Compound  System  Method  Remark  Result
α-cristobalite SiO2(101) with 4.9 single silanols per nm²  reaction O-H* + SiCl4 → O-SiCl3* + HCl (first ligand exchange), 1.63 nm² cell  r2SCAN+rVV10  this method missed its lab check on barriers  Ea (relative to the adsorbed state) 0.86 eV; apparent barrier referenced to separated reactants 0.45 eV; reverse reaction barrier relative to the adsorbed product state 1.38 eV; energetic span δE, max(Ej − Ei) with state j after state i, desorption included 0.86 eV
clean Si(001)-(2×1) surface with rebonded SB step edges  reaction SiH2(g) → SiH2* (addition to dangling bonds; the Si atom bridges the two sites) at the two atoms of the upper terrace's last dimer (bare Si and bare Si), 4.73 nm² cell  r2SCAN+rVV10  this method missed its lab check on barriers; no saddle was found; the steps were kept buckled, though a level form with spins is lower in some methods  activation energy from the start of the reaction path 0.00 eV